* Mg2Cd3TeS4 (I-4m2, No. 119): AMSET without the carriers' screening of phonons (r2SCAN's bands fitted to HSE06's, with spin-orbit coupling) ratio of POP to total scattering rate for electrons in the pristine crystal at T = 900 K 97 %, n-type power factor anisotropy at 900 K (AMSET, best-axis peak over worst-axis value at the same doping) 1.0, (S²σ)_max along the best-performing axis (n-type, T = 900 K, AMSET) 4.0 μW/(cm K²), σ (AMSET, ne = 10¹⁹ cm⁻³, T = 900 K) 54 S/cm, μe (n = 10¹⁹ cm⁻³, 900 K, AMSET) 34 cm²/(V s)
* Ba2ZnSe3 (Pnma, No. 62): AMSET without the carriers' screening of phonons (r2SCAN's bands fitted to HSE06's, with spin-orbit coupling) ratio of POP to total scattering rate for electrons in the pristine crystal at T = 900 K 97 %, n-type power factor anisotropy at 900 K (AMSET, best-axis peak over worst-axis value at the same doping) 47.2, (S²σ)_max along the best-performing axis (n-type, T = 900 K, AMSET) 11.9 μW/(cm K²), σ (AMSET, ne = 10¹⁹ cm⁻³, T = 900 K) 12 S/cm, μe (n = 10¹⁹ cm⁻³, 900 K, AMSET) 8 cm²/(V s)
* Ba3(AsO4)2 (R-3m): AMSET without the carriers' screening of phonons (r2SCAN's bands fitted to HSE06's, with spin-orbit coupling) ratio of POP to total scattering rate for electrons in the pristine crystal at T = 900 K 99 %, n-type power factor anisotropy at 900 K (AMSET, best-axis peak over worst-axis value at the same doping) 1.0, (S²σ)_max along the best-performing axis (n-type, T = 900 K, AMSET) 1.4 μW/(cm K²), σ (AMSET, ne = 10¹⁹ cm⁻³, T = 900 K) 7 S/cm, μe (n = 10¹⁹ cm⁻³, 900 K, AMSET) 4 cm²/(V s)
* Cd4ZnSe5 (R3m, No. 160): AMSET without the carriers' screening of phonons (r2SCAN's bands fitted to HSE06's, with spin-orbit coupling) ratio of POP to total scattering rate for electrons in the pristine crystal at T = 900 K 96 %, n-type power factor anisotropy at 900 K (AMSET, best-axis peak over worst-axis value at the same doping) 1.0, (S²σ)_max along the best-performing axis (n-type, T = 900 K, AMSET) 4.5 μW/(cm K²), σ (AMSET, ne = 10¹⁹ cm⁻³, T = 900 K) 127 S/cm, μe (n = 10¹⁹ cm⁻³, 900 K, AMSET) 79 cm²/(V s)